Simulation summary

K2Sr3Br8 in C2 by r2SCAN+U, at the excited state's structure => energy depth of the 5d state of trivalent cerium below the conduction-band edge 1.85 eV